DFT results

Crystal, Symmetry, Case, Functional, Remark, Result
GaCuPd₂, "P4/mmm, tetragonal", ε_biax = -0.8% in the (001) plane, PBEsol, -, minimum optical phonon frequency ω_min at the Γ point (imaginary modes negative) 121.1 cm^-1
Hf4FeIr3, I4/mmm, -, optB88-vdW, -, "near-Fermi-level density of states (DOS, window half-width ≈ 0.2 eV) 0.707 states/eV per atom; spin polarisation near the Fermi level 7.46 %; largest local spin magnetic moment μ_spin 1.389 μB"
Co₅Nb, "Cmmm, orthorhombic", ferromagnetic, PBEsol, -, atomic volume 11.2 Å³ per atom
TaCs₃O₂S₂, "Imm2, orthorhombic", -, PET-MAD-S 1.6 (machine-learned potential), doubtful: it relaxed to a cell whose proportions differ from the given one's by over 8%, atomic volume 33.9 Å³ per atom